Calculated properties

TbNiAl (space group P-62m, No. 189) / DFT-r2SCAN / enthalpy of formation: -0.6 eV per atom
RbTlO2 (space group R-3m, No. 166) / DFT-r2SCAN / magnetic moment: 0.0 μB per atom